Bi3InS6 (space group R3m), +4.5% biaxial strain in the (0001) plane; DD-RSH-CAM+SOC; calculated band gap 0.6 eV
TaSe2 (space group R-3m, rhombohedral), strained +3.38% in shear between [1-100] and [11-20]; rVV10; calculated band gap 0.0 eV [experiment: unstrained TaSe2 (phase not stated): band gap = 0 eV (a metal, no gap)]
SnBe2SiP4 (space group I-4, tetragonal); GW (G0W0@r²SCAN); calculated band gap 1.8 eV
Al2Ga3BP6 (space group P3m1, trigonal), cell parameters taken from Ga3Al2BAs6; evGW0@r²SCAN; calculated band gap 1.4 eV
Pt3Ti2 (space group C2/m, monoclinic); HSEsol; calculated band gap 0.0 eV
MnRb2Cl5Br (space group I4mm, tetragonal); PBEsol+U; calculated band gap 0.4 eV
Rb2Cs2OIBr (space group I4mm, tetragonal); HSE; calculated band gap 2.2 eV
Al4N3P (space group Pm, monoclinic), +1.5% isotropic strain within the (001) plane; HISS; calculated band gap 2.1 eV
Y2C3N6 (space group C2/m, monoclinic); LC-ωPBE; calculated band gap 8.7 eV
Cs6OS2 (space group P-3m1); r²SCAN+D3(BJ); calculated band gap 2.6 eV
NaKCl2 (space group R-3m); HSE12s; calculated band gap 6.5 eV
AlAu2Mg (space group Fm-3m, cubic); HISS; calculated band gap 0.0 eV